Ca3Cu8Ag (R3m) was studied in DFT (r2SCAN), where its E_form equals -0.08 eV per atom.
Within DFT (r2SCAN), tetragonal Ti5Zn4Al (P4/mmm, no. 123) is found to have an E_form of -0.30 eV per atom.
tetragonal Y3Pd7Ge2 (I4/mmm, no. 139) was studied in DFT (r2SCAN), where its E_form equals -0.84 eV per atom.
FeNiPt4 (Cmmm) was studied in DFT (r2SCAN), where its E_form equals -0.26 eV per atom.